Formula	Symmetry	Functional	Remark	Result
orthorhombic SnBrCl	Pnma	r²SCAN+rVV10	-	square root of the per-axis mean-square displacement (MSD) of Sn at 0 K 0.050 Å; square root of the per-axis mean-square displacement (MSD) of Br at 0 K 0.054 Å; square root of the per-axis mean-square displacement (MSD) of Cl at 0 K 0.062 Å
SrC2-II	C2/c	r2SCAN	-	Sr phonon band center 118 cm⁻¹; C phonon band center 513 cm⁻¹
Ca<sub>3</sub>Al<sub>2</sub>Si<sub>3</sub>O<sub>12</sub> garnet	-	r2SCAN	-	NN Si–O separation 1.65 Å; NN Al–O separation 1.92 Å; NN Ca–O separation 2.32 Å
orthorhombic Ti<sub>3</sub>GeO<sub>8</sub>	C222	r2SCAN	signs depend on the cell's orientation	second-order non-linear optical coefficient d14 6.76 pm/V